First-principles data

According to PBEsol, Ag5CuSn2 (space group Pmm2) has a formation energy of 0.0 eV/atom.

At the SevenNet-l3i5 (machine-learned potential) level, Cr5Te5S3 (space group Cm) shows a formation energy of -0.4 eV/atom.

At the LDA level, Ta2NbGe6 (space group C222) (remark: doubtful: it includes the strain energy of another functional's geometry) shows a formation energy of -0.3 eV/atom.

According to PW91, Al3GaAs4 (space group P-43m) has a formation energy of -0.5 eV/atom.

According to r²SCAN+D3(BJ), TiVTe4 (space group P2/m) has a formation energy of -0.6 eV/atom.

At the PBEsol+D3(BJ) level, K3NaIn4Te8 (space group P422) (remark: doubtful: it includes the strain energy of another functional's geometry) shows a formation energy of -0.7 eV/atom.

At the r²SCAN level, a sheet of W2TaMoSe8 (remark: doubtful: it includes the strain energy of another functional's geometry) shows a formation energy of -0.7 eV/atom.

At the PET-OMat-S (machine-learned potential) level, Co2Cu (space group I4/mmm) shows a formation energy of 0.1 eV/atom.

At the PBE level, NbMoN2 (space group P-6m2) (remark: doubtful: it includes the strain energy of another functional's geometry) shows a formation energy of -0.7 eV/atom.

At the LDA level, SrCaTiSnO6 (space group Pmmm) (remark: doubtful: it includes the strain energy of another functional's geometry) shows a formation energy of -3.0 eV/atom.

According to SCAN, VSSe (space group P3m1) (remark: doubtful: it includes the strain energy of another functional's geometry) has a formation energy of -0.9 eV/atom.

According to SevenNet-0 (machine-learned potential), Ge2BiSbTe4Se (space group Cm) has a formation energy of -0.2 eV/atom.